{"formula": "Na5HF4", "sg": "R-3m", "xc": "r2SCAN shifted to the HSE06 gap", "onset of direct absorption at 1 per μm [eV]": 6.56, "calculated onset above band gap [eV]": 1.72, "onset of direct absorption at 10 per μm [eV]": 6.56, "direct absorption at 589 nm [per μm]": 0.00, "efficiency of an ideal solar cell 0.5 μm thick by direct absorption [%]": 0.0}
{"formula": "KTmMgBr6", "sg": "P-31c", "xc": "r2SCAN+rVV10 shifted to the HSE06 gap", "remark": "4f levels left out", "onset of direct absorption at 1 per μm [eV]": 5.82, "calculated onset above band gap [eV]": 0.09, "onset of direct absorption at 10 per μm [eV]": 5.93, "direct absorption at 589 nm [per μm]": 0.00, "efficiency of an ideal solar cell 0.5 μm thick by direct absorption [%]": 0.0}